Simulation summary

Formula  Space group  Case  Theory  Remark  Highest phonon wavenumber at q = 0 (without LO–TO splitting) [cm^-1]
hexagonal YAuP  P-6m2  -  optPBE-vdW  without LO-TO splitting  276
orthorhombic Ga4AlSb5  Imm2  [001]–[010] shear strain: +4.5%  DFT-r2SCAN  without LO-TO splitting  321